First-principles data

Task: estimate the GGA-PBEsol result for a Sb-for-As substitution (SbAs) in BaNbNiAs2 [I-4m2, No. 119] (1 in every 10 substituted).
Answer: substitution energy 0.9 eV

Q: What does N12 give for a S-for-O substitution (SO) in AgBO2 [I-42d, No. 122] (1 in every 16 substituted) (remark: doubtful: it includes the strain energy of another functional's geometry)?
A: The substitution energy is 2.1 eV.

Q: What does PET-OMat-S (machine-learned potential) give for a Ni-for-W substitution (NiW) in HfWSi [Pnma, No. 62] (1 in every 8 substituted)?
A: The substitution energy is 0.2 eV.

Q: What does GGA-PBEsol give for a Zr-for-Hf substitution (ZrHf) in Hf2Si [I4/mcm, No. 140] (1 in every 16 substituted)?
A: The substitution energy is -0.1 eV.

Task: estimate the GGA-PBEsol result for a Ta-for-Nb substitution (TaNb) (next to 13 Nb and 1 Pd) in Nb2Pd [P4/nmm, No. 129] (1 in every 16 substituted).
Answer: substitution energy 0.0 eV

Task: estimate the HSE result for a Zn-for-Al substitution (ZnAl) in MgLa2Al [P4/mmm, No. 123] (1 in every 8 substituted) (remark: doubtful: it includes the strain energy of another functional's geometry).
Answer: substitution energy 0.2 eV

Task: estimate the r²SCAN result for a Hf-for-Nb substitution (HfNb) in Nb2Ge [I4/mcm, No. 140] (1 in every 16 substituted).
Answer: substitution energy -0.5 eV

Q: What does GGA-PBEsol give for a Zn-for-Ga substitution (ZnGa) in Mg2RuGa3 [R-3m, No. 166] (1 in every 12 substituted)?
A: The substitution energy is 0.0 eV.

Task: estimate the PET-OMat-S (machine-learned potential) result for a Sb-for-Bi substitution (SbBi) in Ag4SnBi [F-43m, No. 216] (1 in every 4 substituted).
Answer: substitution energy 0.2 eV

Task: estimate the HSE result for I substituting for Cl (site 2 of 3) in β-Y2NCl3 [C2/m] (1 in 18) (remark: doubtful: it includes the strain energy of another functional's geometry).
Answer: substitution energy 1.2 eV

Task: estimate the GAM result for a Na-for-Zn substitution (NaZn) in chalcopyrite ZnSiP2 [I-42d, No. 122] (1 in every 8 substituted).
Answer: substitution energy 1.8 eV

Task: estimate the optB86b-vdW result for a Ga-for-Al substitution (GaAl) in CrCuAl [P4/nmm, No. 129] (1 in every 8 substituted) (remark: doubtful: it includes the strain energy of another functional's geometry).
Answer: substitution energy 0.3 eV

Task: estimate the r2SCAN+SOC result for a B-for-P substitution (BP) (site 2 of 2) in ordered TaAs0.4P0.6 [P-6m2, No. 187] (1 in every 9 substituted) (remark: doubtful: it includes the strain energy of another functional's geometry).
Answer: substitution energy 2.5 eV

Task: estimate the r²SCAN result for a Cd-for-Ag substitution (CdAg) in RbAgZnSe2 [C2/m, No. 12] (1 in every 6 substituted).
Answer: substitution energy 0.9 eV

Task: estimate the HSE result for a Ge-for-Ni substitution (GeNi) in HfNi2Si2 [I4/mmm, No. 139] (1 in every 10 substituted).
Answer: substitution energy 2.2 eV

Task: estimate the SOGGA11 result for an Ag-for-Ir substitution (AgIr) in ScIr2In [P4/mmm, No. 123] (1 in every 16 substituted) (remark: doubtful: it includes the strain energy of another functional's geometry).
Answer: substitution energy 0.9 eV